Crystal	Space group	Case	Functional	Remark	Result
Al3Ru2	No. 139	Al vacancy (V_Al), Wyckoff multiplicity 4, site symmetry 4mm	r2SCAN + dilute-defect thermodynamics	this method missed its lab check on diffusion in compounds; uses lower magnetic states in which it wasn't relaxed	effective (Arrhenius) formation energy at 300 °C (stoichiometric crystal) 2.34 eV; effective (Arrhenius) formation energy at 300 °C (0.2 at.% excess Al) 3.08 eV; effective (Arrhenius) formation energy at 300 °C (0.2 at.% excess Ru) 1.60 eV
gas-phase reaction AsCl2(NEt2) → AsCl2 + NEt2	-	-	r2SCAN-D4//PBE0-D3(BJ)	not checked against measurements	bond dissociation enthalpy at 298 K 223.6 kJ/mol
amorphous HfO2/amorphous Al2O3 heterostructure	-	O vacancy (charge 0; 0.3 Å into the amorphous Al2O3 from the interface; nearest its centre are Al at 1.6 Å, Hf at 1.8 Å and Hf at 2.1 Å) in a stack	PBEsol on HSE06 geometries	atoms' shifts narrowly missed their lab check; one small model of the interface	initial-state O 1s binding-energy shift caused by the defect (one atom 3.5 Å from the defect's centre) -0.07 eV; initial-state Hf 4f binding-energy shift caused by the defect (one atom 3.5 Å from the defect's centre) -0.04 eV; initial-state Al 2p binding-energy shift caused by the defect (one atom 3.6 Å from the defect's centre) 0.06 eV
aqueous conversion of [Co(C2O4)2(H2O)2]²⁻ (octahedral, quartet, ligand bound by 4 carboxyl O) to [Co(C2O4)2(H2O)3]²⁻ (octahedral, quartet, ligand bound by 3 carboxyl O)	-	balanced by liquid water; ligand, in any protonation state: oxalate	PBE0-D3(BJ)/SMD//B3LYP-D4 with no outer waters	not checked against measurements	standard Gibbs energy change at 25 °C 27.1 kJ/mol
dried a-SiO2 with strained, exposed Si sites and 1.4 free OH/nm²	-	reaction PH2(tBu) → C4H10P* + H* (by P-H scission, with the H going to the surface's O, opening one of the surface's Si-O bonds; PH2(tBu) = (tert-butyl)phosphine), at a gas pressure of 10 Pa, in a 1.45 nm² simulation cell	transition-state theory on HSE06-D3(BJ)//r2SCAN+rVV10	r2SCAN+rVV10 missed its lab check on sticking probabilities; one patch of a glass that a learned potential made; the product can fall back, so it assumes a further step that takes 1 s; the slab has a lower form	log10 of the net rate per site in s⁻¹, ignoring competing reactions (150 °C) 1.6; log10 of the net rate per site in s⁻¹, ignoring competing reactions (250 °C) 0.3; log10 of the net rate per site in s⁻¹, ignoring competing reactions (350 °C) -1.8; log10 of the net rate per site in s⁻¹, ignoring competing reactions (450 °C) -3.3
Me2NNH2 adsorbed on bare Cu(111)	-	molecular adsorbate, areal density 1.14 nm⁻²	r2SCAN+rVV10	-	shortest bond from adsorbate N to surface Cu 2.13 Å; largest change in N-N bond length on adsorption 0.036 Å; largest change in C-N bond length on adsorption 0.016 Å
gallium arsenide (GaAs)	-	Se dopant on an As site (Se_As), charge state +1	PBEsol	-	distance from Se to Ga (the 4 nearest Ga) 2.56 Å; stretching force constant between Se and Ga (the 4 nearest Ga) 3.0 eV/Å²
zinc oxide (ZnO)	-	P dopant on an O site (P_O), charge state q = 0, spin S = 1/2, defect density 1×10²⁰ cm⁻³	HSE06 (partly with r2SCAN force constants) + T-matrix and Boltzmann transport	the same calculation in r2SCAN missed its lab check; leaves out scattering by the defect's spin or reorientation; the change in the bonds probably reaches beyond the atoms calculated; the longest shear waves are probably too slow	mean phonon-defect scattering rate from the mass change alone (0.5 THz) 0.00056 ns⁻¹; mean phonon-defect scattering rate from the mass change alone (1 THz) 0.0081 ns⁻¹
neutral H atom interacting with a neutral La atom in vacuum	-	lowest electronic state found, interaction energy divided by the bare nuclear Coulomb repulsion	scalar-relativistic r2SCAN	not checked against measurements; r2SCAN's free La atom has a configuration that isn't the lowest in CCSD(T)	screening function (0.45 Å apart) 0.104; screening function (0.5 Å apart) 0.0884; screening function (0.6 Å apart) 0.0644; screening function (0.7 Å apart) 0.0464; screening function (0.8 Å apart) 0.0329; screening function (0.9 Å apart) 0.0230
C2 adsorbed on Ru(0001) precovered with 3.9 CN per nm²	-	1.02 nm² cell	optB88-vdW//rev-vdW-DF2	the same calculation in rev-vdW-DF2 missed its lab check on clean surfaces	formation energy (against CH4(g) and H2(g)) 3.69 eV; change in adsorption energy from the clean surface (positive if weaker) 0.65 eV
silicon (Si)	-	Rh interstitial (Rh_i), overall spin moment 1 μB when the defect charge is 0, 0 μB when it is -1	DD-r2SCAN	such values missed their lab check	vertical emission energy if radiative (electron capture at charge 0) 0.54 eV; vertical photoionization energy (electron release from charge -1) 0.81 eV; vertical emission energy if radiative (hole capture at charge -1) 0.34 eV; vertical photoionization energy (hole release from charge 0) 0.61 eV
neutral Pd atom interacting with a neutral Ta atom in vacuum	-	lowest-energy state found, with respect to the isolated atoms	scalar-relativistic MP2	not checked against measurements; lacks spin-orbit coupling, which matters here; less sure, as one determinant describes the pair poorly	interaction energy (2 Å apart) -2.547 eV; interaction energy (2.2 Å apart) -2.717 eV